DFT results

When cubic LiLaMg2 (space group F-43m) is calculated with PBEsol with the coupling to phonons, the Sommerfeld constant γ is 3.35 mJ/(mol K²).
We ran PBEsol with the coupling to phonons on hexagonal La2AgSi3 (space group P-6m2) and found that its Sommerfeld constant γ is 17.47 mJ/(mol K²).